First-principles data

We ran revPBE on the neutral silicon vacancy (VSi) (site 1 of 2) in Si3GeO8 (space group Cmmm) (24-atom host supercell, chemical potentials taken from the elemental phases) (remark: doubtful: it includes the strain energy of another functional's geometry) and found that its formation enthalpy is 13.22 eV.

When a neutral gallium-on-arsenic antisite (GaAs) (site 6 of 7) in Ga4Al3As7 (space group R3m) (56-atom host supercell, chemical potentials taken from the elemental phases) is calculated with r²SCAN (remark: doubtful), the formation enthalpy is 3.09 eV.

We ran WC on the neutral tantalum vacancy (VTa) (11-fold site) in Ta5Ge3 (space group Fmmm) (tantalum-rich, 32 atoms/cell) (remark: doubtful: it includes the strain energy of another functional's geometry) and found that its formation enthalpy is 2.40 eV.

When the neutral nitrogen vacancy (VN) in rocksalt HfN (space group Fm-3m) (nitrogen-rich, 32 atoms/cell) is calculated with rev-vdW-DF2 (remark: doubtful: it includes the strain energy of another functional's geometry), the formation enthalpy is 3.83 eV.

We ran GGA-PBEsol on the neutral zinc vacancy (VZn) in Zn2GeO4 (space group I-42d) (28-atom host supercell, chemical potentials taken from the elemental phases) and found that its formation enthalpy is 6.45 eV.

When a neutral Ge vacancy in HfGeO4 (space group Cmmm) (24-atom cell, from the pure elements) is calculated with GGA-PBE, the formation enthalpy is 10.14 eV.

We ran rSCAN on a neutral Al vacancy (next to 11 Al, 2 Cu and 2 Pt) in RuPtCu2Al8 (space group C222) (36-atom cell, from the pure elements) (remark: doubtful: it includes the strain energy of another functional's geometry) and found that its formation enthalpy is 1.10 eV.

We ran r²SCAN on the neutral titanium vacancy (VTi) in TiSiO4 (space group C2/m) (36-atom host supercell, chemical potentials taken from the elemental phases) and found that its formation enthalpy is 13.11 eV.

We ran GGA-PBEsol on the neutral barium vacancy (VBa) in double perovskite Ba2CoWO6 (30-atom host supercell, chemical potentials taken from the elemental phases) and found that its formation enthalpy is 6.64 eV.

We ran PET-OMat-S (machine-learned potential) on a neutral Hf-on-Zr antisite (site 3 of 3) in HfZr3O8 (space group P1) (36-atom cell, from the pure elements) and found that its formation enthalpy is -0.32 eV.

When the neutral aluminum vacancy (VAl) in Al2AsSb (space group P-4m2) (32-atom host supercell, chemical potentials taken from the elemental phases) is calculated with PBE+D3(BJ) (remark: doubtful: it includes the strain energy of another functional's geometry), the formation enthalpy is 2.74 eV.

We ran r²SCAN on a neutral carbon interstitial (C_i) in SnSi5C6 (space group C2) (36-atom host supercell, chemical potentials taken from the elemental phases) and found that its formation enthalpy is 5.70 eV.

When the neutral aluminum vacancy (VAl) in Hf6Al2CN (space group C2/m) (30-atom host supercell, chemical potentials taken from the elemental phases) is calculated with MACE-MPA-0 (machine-learned potential), the formation enthalpy is 2.45 eV.

We ran PET-OMat-S (machine-learned potential) on a neutral boron-on-aluminum antisite (BAl) in AlBN2 (space group P3m1) (36-atom host supercell, chemical potentials taken from the elemental phases) and found that its formation enthalpy is 0.17 eV.

When the neutral silicon vacancy (VSi) in SnSiO4 (space group P-421m) (24-atom host supercell, chemical potentials taken from the elemental phases) is calculated with LDA, the formation enthalpy is 14.58 eV.

When the neutral selenium vacancy (VSe) (site 2 of 4) in ZrSnSe4 (space group P-3m1) (36-atom host supercell, chemical potentials taken from the elemental phases) is calculated with LDA (remark: doubtful: it includes the strain energy of another functional's geometry), the formation enthalpy is 2.90 eV.

We ran GGA-PBEsol on the neutral germanium vacancy (VGe) (site 3 of 3) in SiGe5 (space group I-4m2) (germanium-rich, 30 atoms/cell) and found that its formation enthalpy is 2.86 eV.

We ran PBE+D3(BJ) on a neutral tungsten-on-molybdenum antisite (WMo) (site 1 of 3) in WMo3Se8 (space group Pmm2) (24-atom host supercell, chemical potentials taken from the elemental phases) and found that its formation enthalpy is 0.36 eV.

When the neutral hydrogen vacancy (VH) (2-fold site) in BaTiTe2H2 (space group Pmm2) (biaxial ε∥ = +0.75%, (100) plane in the ordered lattice's basis, cell size 24 atoms, μi at pure-element values) is calculated with LDA (remark: doubtful: it includes the strain energy of another functional's geometry), the formation enthalpy is 0.17 eV.

We ran LDA on the neutral titanium vacancy (VTi) in HfTiNb2N4 (space group Pmm2) (32-atom host supercell, chemical potentials taken from the elemental phases) (remark: doubtful: it includes the strain energy of another functional's geometry) and found that its formation enthalpy is 4.50 eV.

When the neutral lead vacancy (VPb) in Pb2SnTiO6 (space group P4mm) (40-atom host supercell, chemical potentials taken from the elemental phases) is calculated with r2SCAN+SOC (remark: doubtful: it includes the strain energy of another functional's geometry), the formation enthalpy is 4.55 eV.

When a neutral Pd vacancy (next to 2 Li and 10 Pd) in LiPd7 (space group Fm-3m) (32-atom cell, Pd-rich) is calculated with GGA-PBEsol, the formation enthalpy is 1.44 eV.

When a neutral Sn vacancy (next to 2 S and 4 Se) in a sheet of SnSSe (27-atom cell, from the pure elements) is calculated with r²SCAN (remark: doubtful: it includes the strain energy of another functional's geometry), the formation enthalpy is 4.05 eV.

We ran PET-OMat-S (machine-learned potential) on a neutral As vacancy (site 2 of 5) in Ga3Al3As5Sb (space group P3m1) (36-atom cell, from the pure elements) and found that its formation enthalpy is 3.60 eV.